Computed values

Task: estimate the r2SCAN+rVV10 with HSE06 band edges result for the hexagonal YCu<sub>5</sub> (10-10)/cubic barium oxide (100) interface (remark: this method failed a lab check: a barrier's change between two metals on one substrate).
Answer: electron barrier 1.00 eV and hole barrier 2.23 eV

Q: What does r2SCAN with hybrid band edges give for an amorphous Al<sub>0.9</sub>Si<sub>0.1</sub>O<sub>1.55</sub> gate dielectric on gallium arsenide (remark: a learned potential made the glass; this method failed its lab check)?
A: The electron barrier is 2.33 eV and the hole barrier is 3.939 eV.

Q: What does r2SCAN+rVV10 with HSE06 band edges give for Re(0001) on BN(0001) (layered boron nitride structure)?
A: The electron barrier is 2.76 eV.

Q: What does r2SCAN with HSE06 band edges give for 4H-SiC (0001) contacted by palladium antimonide (remark: this method failed its lab check)?
A: The electron barrier is 1.45 eV and the hole barrier is 1.68 eV.

Task: estimate the r2SCAN with HSE06 band edges result for AlGaSb<sub>2</sub> (001) contacted by TiRe (remark: this method failed its lab check).
Answer: electron barrier 0.58 eV and hole barrier 0.27 eV

Task: estimate the r2SCAN+rVV10 with HSE06 band edges result for the fcc nickel (111)/rock-salt sodium iodide (110) interface (remark: this method failed a lab check: a barrier's change between two metals on one substrate).
Answer: electron barrier 1.57 eV and hole barrier 2.90 eV

Task: estimate the r2SCAN with HSE06 band edges result for β-Ga<sub>2</sub>O<sub>3</sub> (100) contacted by vanadium diboride (remark: this method failed its lab check).
Answer: electron barrier 0.19 eV and hole barrier 4.00 eV

Task: estimate the r2SCAN+rVV10 with HSE06 band edges result for the cubic ruthenium aluminide (111)/rhombohedral yttrium oxyfluoride (0001) interface (remark: this method failed a lab check: a barrier's change between two metals on one substrate).
Answer: electron barrier 3.17 eV and hole barrier 3.49 eV

Task: estimate the r2SCAN with HSE06 band edges result for VPt3 on AlP(001) (remark: this method failed its lab check).
Answer: electron barrier 0.84 eV and hole barrier 1.41 eV

Task: estimate the r2SCAN with HSE06 band edges result for gallium nitride (000-1) contacted by copper disulfide (remark: this method failed its lab check).
Answer: electron barrier 1.04 eV and hole barrier 2.11 eV

Q: What does r2SCAN+rVV10 with HSE06 band edges give for Fm-3m Pt(100) on I-4 Cu2ZnGeTe4(001) (remark: this method failed a lab check: a barrier's change between two metals on one substrate)?
A: The electron barrier is 0.11 eV and the hole barrier is 0.28 eV.

Task: estimate the r2SCAN+rVV10 with HSE06 band edges result for the monoclinic niobium diantimonide (10-1)/trigonal hafnium diselenide (0001) interface (remark: this method failed a lab check: a barrier's change between two metals on one substrate).
Answer: electron barrier 0.25 eV and hole barrier 0.75 eV

Q: What does r2SCAN with hybrid band edges give for an amorphous Sr<sub>0.9</sub>Hf<sub>0.1</sub>O<sub>1.1</sub> gate dielectric on germanium (remark: a learned potential made the glass; this method failed its lab check)?
A: The electron barrier is 1.905 eV and the hole barrier is 1.825 eV.

Task: estimate the r2SCAN with HSE06 band edges result for V3Si on Si(001), with segregated Se (remark: this method failed its lab check).
Answer: electron barrier 0.43 eV and hole barrier 0.69 eV

Q: What does r2SCAN+rVV10 with HSE06 band edges give for Sr(111) on LiNbO3(11−20) (lithium niobate structure)?
A: The electron barrier is 0.40 eV.

Q: What does r2SCAN+rVV10 with HSE06 band edges give for the hexagonal vanadium aluminum carbide (0001)/trigonal silica (01-11) interface (remark: this method failed a lab check: a barrier's change between two metals on one substrate)?
A: The electron barrier is 2.40 eV and the hole barrier is 5.46 eV.